First-principles data

formula, space group, system, functional, remark, result
Ta3Nb5Au2, Amm2, -, N12, -, theoretical electronic band gap 0.00 eV
hexagonal InFeO3, "P63/mmc, no. 194", at 3 GPa, SevenNet-l3i5 (machine-learned potential), not the ground state, lowest optical phonon frequency at Γ (imaginary shown as negative) 74.70 cm^-1
BaSr5SSe3Te2, "Cm, no. 8", -, GAM, -, ΔH_f -1.59 eV per atom
CsNbCl6, R-3, at 8 GPa, r2SCAN-L, -, volume per atom 22.4 A^3/atom